Computed values

DFT (PBEsol) predicts that ZrV₂Se₄ (space group Cm) has a magnetization M of 0.07 μ_B/atom.

DFT (r2SCAN) predicts that MnFe₃PtCo (space group Pmm2) (on the lattice of MnFe3PtPd) has a magnetization M of 2.47 μ_B/atom.

DFT (PBEsol) gives CuCo₂IO₆ (space group R3) a magnetization M of 0.39 μ_B/atom.

optPBE-vdW gives Fe₃CoPt₂Ni₂ (space group Pmmm) (+1.5% uniaxial strain along [100]) a magnetization M of 1.47 μ_B/atom.

BLYP gives Co₂Al₃ (space group I4/mmm) (at 1.5 GPa) a magnetization M of 0.20 μ_B/atom.

TM predicts that LaGdNi₄Ga₂ (space group P6̄m2) (at 12 GPa) has a magnetization M of 0.89 μ_B/atom.

DFT (PBEsol) gives UNiSb (space group P6₃/mmc) a magnetization M of 0.71 μ_B/atom.

DFT (PBEsol) predicts that titanium (space group Pm3̄n) has a magnetization M of 0.32 μ_B/atom.

DFT (PBEsol) predicts that Cr₂ZrS₄ (space group C2/m) (spins alternating (010) planes) has a magnetization M of 0.00 μ_B/atom.

DFT (PBEsol) gives SrCoF₆ (space group R3̄m) a magnetization M of 0.12 μ_B/atom.

rev-vdW-DF2 predicts that hexagonal close-packed nickel (+1.5% shear strain between [0001] and [1-100]) has a magnetization M of 0.61 μ_B/atom. As measured, unstrained Ni (fcc, Fm-3m) has a saturation moment per atom of 0.616 μB (ground state, T = 0).

DFT (PBEsol) gives Ca2MnO3 (space group Immm) (+3.6% uniaxial strain along [010]) a magnetization M of 0.00 μ_B/atom.